## a-SiO2 with 4.1 surface OH sites per nm², etch step (*O)3SiF + CF2(g) → (*O)2SiF-CF2-*O (CF2 inserting into the Si-O back bond), at a site with one Si that starts bonded to F at 1.58, O at 1.60, O at 1.61 and O at 1.63 Å, whose 1.60 Å bond breaks, 1.45 nm² cell
r2SCAN+rVV10 results
remark: one patch of a glass that a learned potential made; one site of one small amorphous model; the reference surface relaxed to a lower form; the surface is metastable, as it has a lower form; charges from the smooth valence density
Bader charge of the reacting Si atom at the transition state: 3.22 e
Bader charge of the reacting O atom at the transition state: -1.47 e
Bader charge of the reacting C atom at the transition state: 1.21 e